Within DFT-PBEsol, a thin (110)-oriented layer of Ni2PdFe2Mn (thickness: approx. 7 Å, indexing: ordered cell) is found to have a work function Φ of 4.61 eV.
The (100) surface of SrLaSi4 (I-4m2) (4.4 Å film) was studied in DFT-PBEsol, where its work function Φ equals 3.08 eV.
The (111) surface of L12 TiAl3 (Pm-3m) (9.1 Å film) was studied in DFT-PBEsol, where its work function Φ equals 4.43 eV.
A two-dimensional structure of MnS2 (R-3m, No. 166) (2L) was studied in vdW-DF2, where its work function Φ equals 6.18 eV.
Within BEEF-vdW, a (100) slab of NiCoIr2 (I-4m2, No. 119) (thickness t = 7.2 Å) is found to have a work function Φ of 5.38 eV.
Within DFT-HSE06, a (100) slab of NiPt8 (I4/mmm, No. 139) (thickness t = 16.5 Å) (remark: doubtful) is found to have a work function Φ of 5.11 eV.
Within DFT-PBEsol, a (10-10) slab of CuScGe (P-62m, No. 189) (thickness t = 16.7 Å) is found to have a work function Φ of 3.21 eV.
Within HSE12s, a (11-20) slab of In3Ti2Hf3 (P63/mcm, No. 193) (thickness t = 8.2 Å) is found to have a work function Φ of 4.54 eV.